Computed values

isolated slab of 2 cation layers cleaved from bulk brookite TiO2 parallel to (001), clean slab, indexed to a 9.2 × 5.4 × 5.1 Å bulk cell / one-shot HSE06 on r²SCAN+rVV10 orbitals and geometries (remark: not checked against measurements; the film left that phase as it relaxed, and what it became depends on the search; these methods wrongly put other TiO2 phases below rutile) / relative energy with respect to the bulk rutile phase (P42/mnm) 338.8 meV per cation